crystal & symmetry & case & theory & remark & result \\
\hline
InP & - & (C$_{P}$–Vac$_{P}$) defect complex, net charge 0 e & r2SCAN & - & Bader charge of In (one atom 4.0 Å from the defect's centre) 0.55 e; Bader charge of In (one atom 4.2 Å from the defect's centre) 0.88 e; Bader charge of P (one atom 4.7 Å from the defect's centre) -0.82 e; Bader charge of P (one atom 5.3 Å from the defect's centre) -0.81 e; Bader charge of P (mean over 4 atoms 5.4 Å from the defect's centre) -0.83 e; Bader charge of P (one atom 5.5 Å from the defect's centre) -0.82 e \\
Hf–N bond cleavage in HfF$_{3}$-NH$_{2}$ (a cluster model of an oxidized hafnium nitride surface) by H$_{3}$PO$_{4}$ in aqueous solution & - & 3 extra explicit H2O, [etchant] = 1 M, incoming ligand coordinates to the metal first & ωB97M-V/C-PCM//B3LYP-D4 & this method missed its lab check; the metal has fewer neighbors than in many solids, so may react far more easily than its film; the metal may hold too few waters; ωB97M-V's barriers on metals are below measured ones & Gibbs energy barrier at 25 °C (largest rise from the reactants or any minimum reached first) 48.5 kJ/mol; log10 of the Eyring rate per bond in s⁻¹ (25 °C, 1 mol/L of etchant) 4.3 \\
Hf$_{0.5}$Zr$_{0.5}$O$_{2}$ (orthorhombic) between TiN(111) contacts & - & O atom (bonded to 2 Hf at 2.03 to 2.05 Å and 1 Zr at 2.23 Å; 2.8 Å from the defect's centre; 4.2 Å into the orthorhombic Hf0.5Zr0.5O2 from the electrode's outer plane that the polarization points towards) at Al on Zr's site (2.8 Å into the orthorhombic Hf0.5Zr0.5O2 from the electrode's outer plane that the polarization points towards) in a stack & r2SCAN & one small model of the interface; the stack's own moments are left out & Bader charge of O (ground state) -1.36 e; gain of electrons on the atom with a core hole (in the bands within about 1 eV of the Fermi level) 0.00 \\
clean Cu$_{2}$O(111) slab & - & surface Cu atom (bonded to O; 2.8 Å below the adsorbate-free surface's top heavy atom) beside reacted Si2Cl6 (split into Cl4Si2 (on Cu and O) and 2 × Cl (on Cu)), adsorbed at an areal density of 0.81/nm² & HSE06 ΔSCF on r²SCAN+rVV10 geometries & its lab check passed, but had no case like this; another termination may be more stable; the surface is metastable, as it has a lower form; its calibration, in a metal, may not carry over; other products may be lower; less sure, as electrons probably drifted into a level that the hole pulls down; less sure for a transition metal in a compound & core-level Cu 2p3/2 binding energy (from the vacuum level of the adsorbate-free surface, calibrated to one measured line) 937.58 eV \\
hydroxylated ($\bar{1}$11) surface of monoclinic HfO$_{2}$ with 2.3 terminal and 2.3 bridging OH groups per nm² & - & S atom (bonded to O and Hf of the surface) of adsorbed atomic S, adsorbed at an areal density of 0.76/nm² & HSE06 ΔSCF on r²SCAN+rVV10 geometries & not checked against measurements; a bond of the surface opens & core-level S 2p3/2 binding-energy shift (relative to S bonded to 2 H in gaseous H2S) -2.61 eV \\
non-crystalline In-Ga oxide of metal composition In:Ga = 1:5 & - & O atom (bonded to 3 Ga; 3.39 Å from the defect) at interstitial H (charge -1; as a hydroxyl; nearest metals Ga at 2.2 Å, Ga at 2.4 Å, In at 2.7 Å, In at 3.0 Å and Ga at 3.2 Å) & HSE06 on r²SCAN geometries & such values missed their lab check; a learned potential made the glass; metals trap two of the electrons, and in HSE06 such forms are almost never as stable as charge +1; includes a lasting rearrangement of the glass & quadrupole coupling C_Q of ¹⁷O 5.52 MHz \\
Ru & No. 225 & biaxial tension, ε$_{xx}$ = ε$_{yy}$, σ$_{zz}$ = 0, z ⊥ (111) & r2SCAN & run without spin, though a magnetic state lies lower at the highest stress; past the first instability in r2SCAN & strain energy (at 4% biaxial strain) 89.0 meV/atom; strain energy (at 6% biaxial strain) 187.9 meV/atom; strain energy (at 8% biaxial strain) 311.5 meV/atom; strain energy (at 10% biaxial strain) 453.1 meV/atom; strain energy (at 12% biaxial strain) 606.4 meV/atom; strain energy (at 14% biaxial strain) 764.7 meV/atom \\
HfB$_{2}$ & No. 191 & Y diffusing by the vacancy mechanism, substituting for Hf, as a complex with a vacant Hf site & RPBE on r²SCAN geometries & not checked against measurements; activation energies built on it missed their lab check & migration barrier (within the (001) plane) 6.26 eV; upper bound on the migration barrier (in all three dimensions) 9.06 eV; top of the highest hop in which the guest moves (above the lowest guest-vacancy pair) 5.07 eV \\
non-crystalline In-Ga oxide of metal composition In:Ga = 1:1 & - & Ga atom (bonded to 5 O at 1.86 to 2.13 Å), quenched structure 6, no defects & LAK on r²SCAN geometries & such values missed their lab check; a learned potential made the glass & quadrupole coupling C_Q of ⁷¹Ga 12.0 MHz \\
Li/Ti co-doped rocksalt AlN with 8.33% Li and 16.7% Ti on the cation sites & - & zero pressure, one Al$_{36}$Ti$_{8}$Li$_{4}$N$_{48}$ SQS & HSE06 on r²SCAN+rVV10 geometries & the same calculation in r2SCAN+rVV10 missed its lab check & energy relative to the wurtzite phase 115.4 meV per formula unit \\
TiRuP & No. 189 & - & r²SCAN + SOC & not checked against measurements; the lattice has imaginary phonons at 295 K in one or more functionals & ballistic conductance per area (across the (0001) plane) 0.726 ×10¹⁵ S/m²; ballistic conductance per area (across the (10-10) plane) 0.314 ×10¹⁵ S/m²; ballistic conductance per area (across the (11-20) plane) 0.311 ×10¹⁵ S/m²; ballistic conductance per area (across the (10-11) plane) 0.637 ×10¹⁵ S/m²; ballistic conductance per area (mean over all planes) 0.488 ×10¹⁵ S/m² \\
gas-phase ligand exchange between SiH$_{3}$N(CH$_{3}$)$_{2}$ and TiCl$_{4}$ to form SiH$_{2}$ClN(CH$_{3}$)$_{2}$ and TiHCl$_{3}$ & - & - & PW6B95-D3(BJ)//ωB97X-D3(BJ) & not checked against measurements; the saddle lies below the separated products & activation enthalpy at 298 K (from separated reactants, singlet path) 32.7 kJ/mol \\
interstitial O near the interface of orthorhombic Hf0.5Zr0.5O2(100) on amorphous SiO2 & - & 3.0 Å into the orthorhombic Hf0.5Zr0.5O2 from interface 2, bonded to 1 Hf + 2 Zr at charge +1, bonded to 1 Hf + 2 Zr at charge -2 & HSE06 & one site in one model; the defect moves or rebonds away from this site; its depth differs with its charge; this method missed its lab check & transition level above valence band of orthorhombic Hf0.5Zr0.5O2 (0/-2) 2.41 eV; transition level below conduction band of orthorhombic Hf0.5Zr0.5O2 (0/-2) 3.16 eV; transition level above valence band of amorphous SiO2 (0/-2) 2.80 eV; transition level below conduction band of amorphous SiO2 (0/-2) 4.67 eV \\
cubic BN & - & (Si$_{B}$–Vac$_{B}$) defect complex, charge 0, spin 1, about Cs symmetry, nucleus: B with 4 N at 1.52 to 1.59 Å, 3.06 Å from the atom with the most spin, mean of 2 alike & r²SCAN on HSE06 geometries & - & quadrupole coupling eQVzz/h of ¹¹B -0.54 MHz; net spin on the atom (in its Voronoi cell) -0.002 electrons \\
bixbyite-structure In$_{2}$O$_{3}$(111) fluorinated to 3.4 F per nm² & - & reaction In(NH2)2* + F* → In vacancy + InF(NH2)2(g) at a top In atom (originally bonded to 3 O and 3 F), 1.78 nm^2 surface supercell & HSE06-D3(BJ)//r²SCAN+rVV10 & not checked against measurements & desorption energy of the etch product 5.78 eV \\
regular O atom near the interface of SiO2 on 4H-SiC(1-100) & - & 2.0 Å into the amorphous SiO2 from interface 1, total charge +1, reaction: among the atoms of H in a bond of the channel, a step that breaks C-H and forms O-H & HISS & one path at one site in one model; the products have a lower arrangement; not checked against measurements & reaction energy (final less initial state) 0.23 eV \\
Si$_{3}$Ge in the P-4m2 structure with 0.521% substitution of Si by Sn (1.9×10²⁰ cm⁻³) & - & chemically ordered alloy, neutral supercell dopants, site coordinated by 2 Si + 2 Ge, host r2SCAN lattice constants, mm2 site symmetry, SOC neglected & LAK on r²SCAN geometries & not checked against measurements; another form is close in energy, and other methods may prefer it & shift of the valence band edge on doping (aligned at the host's cores) 0.010 eV; spectral weight kept by the valence band edge 99 %; share of the valence band edge on Sn 1.2 %; shift of the conduction band edge on doping (aligned at the host's cores) -0.001 eV; spectral weight kept by the conduction band edge 100 %; share of the conduction band edge on Sn 0.5 % \\
α-cristobalite SiO2(101) with 4.9 single silanols per nm² & - & band of the rock of CH3 bonded to Al (mixed with the motion of the slab's own bonds; 3 modes per cell) at the reacting site after the step O-SiMe3* + AlMe3 → O-AlMe2* + SiMe4 (earlier: SiMe3(NMe2) binds at O-H and loses NMe2 as HNMe2), 1.6 nm² cell & r²SCAN+rVV10 & such values missed their lab check in r2SCAN+rVV10; the product may have lower forms; less sure, as it couples to atoms that were held & harmonic wavenumber (intensity-weighted mean) 617 cm-1; harmonic wavenumber with D in place of H 499 cm-1 \\
Si$_{28}$B$_{6}$P$_{4}$O$_{75}$ model of BPSG with three B and two P for every 14 Si & - & reaction Si-O + CH3OH → Si-OCH3 + H-O of one molecule with one Si-O bond, 3 typical bonds, averaged & r²SCAN on r²SCAN+rVV10 geometries & barely checked against measurements; the glass is a bond-switching model; probably about 0.2 eV too low, to judge by coupled cluster on molecules; at some sites a higher saddle may lie on the way & transition-state energy (relative to the free gas and the empty glass) 2.05 eV; activation barrier (from the molecule's lowest state beside the bond) 1.57 eV \\
Ti & No. 194 & self-supporting film (orientation (0001), thickness 3.94 nm), 17-layer slab at 300 K, current in the [11$\bar{2}$0] direction & RPBE on rescaled r²SCAN geometries & not checked against measurements; functionals differ widely on its moments & ballistic conductance per width 31.0 G₀/nm; ballistic conductance per cross-sectional area 0.604 ×10¹⁵ S/m²; ratio to the bulk's ballistic conductance per area 0.973; ratio to the bulk's conductivity (at the same constant relaxation time) 0.884; share of the ballistic conductance in the majority spin channel 51 % \\
one-layer-thick 2D WSe$_{2}$ & - & one impact of a neutral 35 eV Ar atom, incidence 0° from the normal, target 0.1 Å from the outermost atom, Se, straight path 0.10 Å from Se at the top and 1.81 Å from W located 1.7 Å below the top, T$_{slab}$ = 0 K, at the projectile's maximum-force instant & PBEsol on r²SCAN geometries & not checked against measurements; one trajectory, not a mean & potential energy (relative to the slab at rest and the projectile far away) 22.80 eV \\
Mo & Im-3m & cleavage through a sheet of Ca on Mo sites in the (100) plane, 2.52 Ca per nm² or 1 per 4 primitive cells of the plane, neutral cell, cut between atomic planes 1.58 Å apart, with Ca on the relaxed surface after cleaving & r2SCAN & r2SCAN probably overstates the clean faces' magnetism & work function (of the face with Ca) 3.2 eV \\
initially clean buckled-dimer Si(100)-p(2×2) with 13.5 F atoms added per nm² & - & one impact of a neutral 15 eV Ar atom, incident along the normal, aimed at a point 0.1 Å from the highest atom, which is F, on a line that passes 0.10 Å from F 1.0 Å above the top and 1.01 Å from Si 0.2 Å below the top, slab at 0 K, at the moment of the greatest force on the projectile & r²SCAN molecular dynamics & one trajectory, not a mean & force on the projectile 19.5 eV/Å; distance from the projectile to the nearest F atom 1.69 Å; depth of the projectile (below the host's highest atom, negative above it) -2.42 Å \\
clean AlN(10$\bar{1}$0) slab & - & Cl atom (bonded to Al of the surface) of reacted Cl2 (split into Cl (on Al) and Cl (on N)), adsorbed at an areal density of 1.08/nm² & r²SCAN+rVV10 & other products may be lower & bond length Cl-Al (to the surface) 2.12 Å; height above the adsorbate-free surface's top heavy atom 2.2 Å \\